DFT results

monoclinic Cl2I2InNaRb2 [P2/m]
functional: r2SCAN+SOC
remark: doubtful: the cell and its end members may not have kept one structure
Rb2NaInI4–Rb2NaInCl4 mixing energy (P2/m endmembers as reference): 40.78 meV per atom